Computed values

Crystal; Space group; Method; Remark; Result
Na2H2P2O7·6H2O; C2/c; r2SCAN+rVV10; -; elastic tensor component C46 3.4 GPa
Zr8O2N; P-3m1; r2SCAN; -; "average QTAIM charge of Zr 0.62 e; average QTAIM charge of O -1.48 e; average QTAIM charge of N -1.97 e"
RbIn4; I4/mmm; r2SCAN; -; heat of formation -0.2 eV atom⁻¹
Sm2SeO6; P2_1/c; r2SCAN; 4f levels left out; "E_above_hull 0.0 meV/atom; volumetric mass density 6.86 g cm⁻³"